rev-vdW-DF2 gives Rh(100) with adsorbed CH3O (remark: this method missed its lab check) a formation energy (against CH4(g), H2O(g) and H2(g)) of 0.66 eV.